Computed values

| Compound | System | Functional | Remark | Result |
|---|---|---|---|---|
| amorphous ternary oxide containing indium and gallium in a mole ratio of 1 to 5 | O atom (bonded to 1 In and 2 Ga; 2.75 Å from the defect) at interstitial H (charge +1; as a hydroxyl; nearest metals Ga at 2.2 Å, Ga at 2.5 Å, In at 2.6 Å, Ga at 2.8 Å and Ga at 3.0 Å) | HSE06 on r2SCAN geometries | such values missed their lab check; a learned potential made the glass | ¹⁷O NMR quadrupolar coupling parameter C_Q -1.60 MHz |
| a-In–Ga–Zn–O with cation ratio In:Ga:Zn = 2:1:2 | O atom (neighbours Zn at 2.00 Å (which has 4 O), Zn at 2.08 Å (6 O), In at 2.11 Å (5 O), In at 2.16 Å (5 O); 2.46 Å from the defect) at an O vacancy (charge +2; the missing O was bonded to 2 In and 1 Zn; nearest metals In at 2.3 Å, Zn at 2.6 Å, Zn at 2.8 Å, In at 2.9 Å and Zn at 3.2 Å) | LAK on r2SCAN geometries | such values missed their lab check; a learned potential made the glass | ¹⁷O NMR quadrupolar coupling parameter C_Q 2.19 MHz; asymmetry parameter of the nuclear quadrupole interaction 0.67 |
| amorphous In-Ga-Zn oxide (In:Ga:Zn = 1:4:1) | O atom (bonded to 1 In, 2 Ga and 1 Zn at 1.88 to 2.35 Å), defect-free, quenched sample 6 | LAK on r2SCAN geometries | such values missed their lab check; a learned potential made the glass | ¹⁷O NMR quadrupolar coupling parameter C_Q 2.12 MHz |
| a-In–Ga–Zn–O with cation ratio In:Ga:Zn = 3:2:1 | O atom (bonded to 2 Ga and 1 Zn; to 2 Ga and 2 Zn without the defect; 3.31 Å from the defect) at interstitial H (charge +1; as a hydroxyl; nearest metals Zn at 2.4 Å, In at 2.6 Å, Zn at 2.8 Å, Ga at 3.2 Å and Ga at 3.4 Å) | LAK on r2SCAN geometries | such values missed their lab check; a learned potential made the glass | ¹⁷O NMR quadrupolar coupling parameter C_Q -4.51 MHz |
| amorphous ternary oxide containing indium and gallium in a mole ratio of 1 to 1 | O atom (bonded to 2 In and 2 Ga; 2.79 Å from the defect) at interstitial H (charge +1; as a hydroxyl; nearest metals Ga at 2.4 Å, Ga at 2.7 Å, In at 2.8 Å, In at 2.8 Å and In at 2.8 Å) | HSE06 on r2SCAN geometries | such values missed their lab check; a learned potential made the glass | ¹⁷O NMR quadrupolar coupling parameter C_Q -3.41 MHz |
| amorphous ternary oxide containing gallium and zinc in a mole ratio of 1 to 1 | O atom (bonded to 4 Zn; 3.73 Å from the defect) at an O vacancy holding two H (charge +2; as one H on metal and a hydroxyl; the missing O was bonded to 1 Ga and 2 Zn; nearest metals Ga at 1.7 Å, Zn at 2.1 Å, Zn at 2.1 Å, Zn at 2.9 Å and Zn at 3.8 Å) | r²SCAN | such values missed their lab check; a learned potential made the glass | ¹⁷O NMR quadrupolar coupling parameter C_Q 1.77 MHz; asymmetry parameter of the nuclear quadrupole interaction 0.64 |
| amorphous In-Ga-Zn oxide (In:Ga:Zn = 1:3:6) | O atom (neighbours Ga at 1.95 Å (which has 5 O), In at 2.10 Å (5 O), Zn at 2.13 Å (4 O), Zn at 2.13 Å (4 O); 3.1 Å from the defect) at an O vacancy holding one H (charge +1; as H on metal; the missing O was bonded to 3 In and 1 Zn; nearest metals In at 2.2 Å, In at 2.5 Å, Zn at 2.5 Å, In at 2.5 Å and In at 3.0 Å) | r²SCAN | such values missed their lab check; a learned potential made the glass | ¹⁷O NMR quadrupolar coupling parameter C_Q -2.15 MHz; asymmetry parameter of the nuclear quadrupole interaction 0.23 |
| a-In–Ga–Zn–O with cation ratio In:Ga:Zn = 2:3:1 | O atom (bonded to 3 Ga; 3.36 Å from the defect) at interstitial H (charge +1; as a hydroxyl; nearest metals Ga at 2.3 Å, Ga at 2.5 Å, Ga at 2.5 Å, Ga at 2.9 Å and Zn at 3.0 Å) | r²SCAN | such values missed their lab check; a learned potential made the glass; includes a lasting rearrangement of the glass | ¹⁷O NMR quadrupolar coupling parameter C_Q 4.27 MHz; asymmetry parameter of the nuclear quadrupole interaction 0.72 |
| amorphous ternary oxide containing indium and zinc in a mole ratio of 2 to 1 | O atom (bonded to 4 In; 2.48 Å from the defect) at an O vacancy (charge 0; the missing O was bonded to 3 In and 1 Zn; nearest metals In at 1.6 Å, Zn at 1.8 Å, In at 2.0 Å, In at 2.9 Å and In at 3.7 Å) | r²SCAN | such values missed their lab check; a learned potential made the glass; includes a lasting rearrangement of the glass | ¹⁷O NMR quadrupolar coupling parameter C_Q -1.96 MHz; asymmetry parameter of the nuclear quadrupole interaction 0.30 |
| amorphous Ga-Zn oxide (Ga:Zn = 1:2) | O atom (bonded to 2 Ga and 1 Zn; 3.34 Å from the defect) at interstitial H (charge -1; as a hydroxyl; nearest metals Ga at 2.5 Å, Zn at 2.6 Å, Ga at 2.7 Å, Zn at 2.7 Å and Zn at 2.7 Å) | LAK on r2SCAN geometries | such values missed their lab check; a learned potential made the glass; metals trap two of the electrons, and in HSE06 such forms are almost never as stable as charge +1; the sign means little, as η is near 1 | ¹⁷O NMR quadrupolar coupling parameter C_Q 4.54 MHz |
| amorphous In-Ga-Zn oxide (In:Ga:Zn = 3:1:1) | O atom (bonded to 1 In and 2 Ga; 3.95 Å from the defect) at an O vacancy holding two H (charge +2; as one H on metal and a hydroxyl; the missing O was bonded to 1 In and 2 Ga; nearest metals Ga at 1.9 Å, Ga at 2.2 Å, In at 2.8 Å, In at 3.4 Å and In at 3.5 Å) | HSE06 on r2SCAN geometries | such values missed their lab check; a learned potential made the glass | ¹⁷O NMR quadrupolar coupling parameter C_Q 4.08 MHz |
| amorphous In-Zn oxide (In:Zn = 1:2) | O atom (bonded to 1 In and 3 Zn; 2.60 Å from the defect) at an O vacancy holding two H (charge 0; as two H on metals; the missing O was bonded to 1 In and 3 Zn; nearest metals Zn at 1.8 Å, In at 1.8 Å, Zn at 2.2 Å, Zn at 2.7 Å and In at 3.2 Å) | r²SCAN | such values missed their lab check; a learned potential made the glass | ¹⁷O NMR quadrupolar coupling parameter C_Q 3.47 MHz; asymmetry parameter of the nuclear quadrupole interaction 0.81 |
| amorphous ternary oxide containing indium and zinc in a mole ratio of 5 to 1 | O atom (bonded to 4 In; 3.46 Å from the defect) at an O vacancy holding one H (charge +1; as H on metal; the missing O was bonded to 4 In; nearest metals In at 2.0 Å, In at 2.4 Å, In at 2.5 Å, In at 2.7 Å and Zn at 3.1 Å) | LAK on r2SCAN geometries | such values missed their lab check; a learned potential made the glass | ¹⁷O NMR quadrupolar coupling parameter C_Q -2.92 MHz |
| a-InGaZnO₄ (cooling rate 3 K/ps) | O atom (bonded to 2 In and 1 Ga; 3.29 Å from the defect) at interstitial H (charge +1; as a hydroxyl; nearest metals Ga at 2.2 Å, Zn at 2.4 Å, Zn at 2.4 Å, Zn at 2.5 Å and In at 2.7 Å) | r²SCAN | such values missed their lab check; a learned potential made the glass | ¹⁷O NMR quadrupolar coupling parameter C_Q 2.95 MHz; asymmetry parameter of the nuclear quadrupole interaction 0.32 |
| a-In–Ga–Zn–O with cation ratio In:Ga:Zn = 4:1:1 | O atom (bonded to 4 In; 2.80 Å from the defect) at an O vacancy (charge 0; the missing O was bonded to 4 In; nearest metals In at 1.8 Å, In at 2.0 Å, In at 2.4 Å, In at 2.7 Å and In at 3.6 Å) | LAK on r2SCAN geometries | such values missed their lab check; a learned potential made the glass; it may ionize in a larger cell | ¹⁷O NMR quadrupolar coupling parameter C_Q -3.67 MHz |
| a-In–Ga–Zn–O with cation ratio In:Ga:Zn = 2:1:3 | O atom (bonded to 2 In, 1 Ga and 1 Zn; 3.32 Å from the defect) at interstitial H (charge +1; as a hydroxyl; nearest metals In at 2.7 Å, In at 2.8 Å, Zn at 2.8 Å, Zn at 2.8 Å and Ga at 3.1 Å) | HSE06 on r2SCAN geometries | such values missed their lab check; a learned potential made the glass; includes a lasting rearrangement of the glass | ¹⁷O NMR quadrupolar coupling parameter C_Q -2.18 MHz |
| amorphous ternary oxide containing gallium and zinc in a mole ratio of 5 to 1 | O atom (bonded to 2 Ga and 1 Zn; 3.43 Å from the defect) at an O vacancy holding one H (charge +1; as H on metal; the missing O was bonded to 3 Ga; nearest metals Ga at 1.8 Å, Ga at 1.8 Å, Ga at 2.0 Å, Zn at 2.9 Å and Ga at 3.0 Å) | HSE06 on r2SCAN geometries | such values missed their lab check; a learned potential made the glass | ¹⁷O NMR quadrupolar coupling parameter C_Q 5.08 MHz |
| a-In–Ga–Zn–O with cation ratio In:Ga:Zn = 1:2:1 | O atom (bonded to 1 In and 2 Ga; 2.84 Å from the defect) at an O vacancy (charge 0; the missing O was bonded to 2 Ga and 1 Zn; nearest metals Ga at 1.6 Å, Ga at 1.9 Å, Zn at 2.6 Å, Ga at 3.0 Å and Ga at 3.1 Å) | HSE06 on r2SCAN geometries | such values missed their lab check; a learned potential made the glass | ¹⁷O NMR quadrupolar coupling parameter C_Q 6.03 MHz |
| amorphous ternary oxide containing gallium and zinc in a mole ratio of 1 to 5 | O atom (bonded to 4 Zn; 3.85 Å from the defect) at interstitial H (charge -1; as a hydroxyl; nearest metals Ga at 2.3 Å, Zn at 2.6 Å, Zn at 2.7 Å, Ga at 2.7 Å and Ga at 3.4 Å) | r²SCAN | such values missed their lab check; a learned potential made the glass; metals trap two of the electrons, and in HSE06 such forms are almost never as stable as charge +1 | ¹⁷O NMR quadrupolar coupling parameter C_Q -2.51 MHz; asymmetry parameter of the nuclear quadrupole interaction 0.85 |
| a-In–Ga–Zn–O with cation ratio In:Ga:Zn = 1:1:2 | O atom (bonded to 2 In and 2 Zn; 3.82 Å from the defect) at an O vacancy (charge 0; the missing O was bonded to 1 In and 2 Zn; nearest metals Zn at 1.6 Å, Zn at 1.6 Å, In at 2.1 Å, Zn at 2.8 Å and In at 3.0 Å) | HSE06 on r2SCAN geometries | such values missed their lab check; a learned potential made the glass | ¹⁷O NMR quadrupolar coupling parameter C_Q 2.36 MHz |
| amorphous ternary oxide containing indium and gallium in a mole ratio of 2 to 1 | O atom (bonded to 3 In and 1 Ga; 3.72 Å from the defect) at an O vacancy (charge +2; the missing O was bonded to 3 In; nearest metals In at 2.3 Å, In at 2.6 Å, Ga at 2.9 Å, In at 3.3 Å and Ga at 3.4 Å) | HSE06 on r2SCAN geometries | such values missed their lab check; a learned potential made the glass; the sign means little, as η is near 1 | ¹⁷O NMR quadrupolar coupling parameter C_Q 3.28 MHz |
| a-In–Ga–Zn–O with cation ratio In:Ga:Zn = 10:1:1 | O atom (bonded to 4 In; 2.99 Å from the defect) at interstitial H (charge -1; as a hydroxyl; nearest metals In at 2.6 Å, In at 2.6 Å, In at 2.8 Å, In at 2.9 Å and Zn at 2.9 Å) | r²SCAN | such values missed their lab check; a learned potential made the glass; metals trap two of the electrons, and in HSE06 such forms are almost never as stable as charge +1; includes a lasting rearrangement of the glass | ¹⁷O NMR quadrupolar coupling parameter C_Q 1.68 MHz; asymmetry parameter of the nuclear quadrupole interaction 0.41 |
| a-In–Ga–Zn–O with cation ratio In:Ga:Zn = 5:1:3 | O atom (bonded to 1 In, 2 Ga and 1 Zn at 1.90 to 2.25 Å), pristine structure from quench run 6 | LAK on r2SCAN geometries | such values missed their lab check; a learned potential made the glass | ¹⁷O NMR quadrupolar coupling parameter C_Q 1.46 MHz |
| amorphous ternary oxide containing indium and zinc in a mole ratio of 1 to 3 | O atom (bonded to 1 In and 4 Zn; 3.35 Å from the defect) at two interstitial H from a split H2 (charge 0; as one H on metal and a hydroxyl; the metals nearest to either H are Zn at 1.6 Å, Zn at 2.3 Å, Zn at 2.4 Å, Zn at 2.4 Å and Zn at 2.6 Å) | r²SCAN | such values missed their lab check; a learned potential made the glass | ¹⁷O NMR quadrupolar coupling parameter C_Q -0.74 MHz; asymmetry parameter of the nuclear quadrupole interaction 0.47 |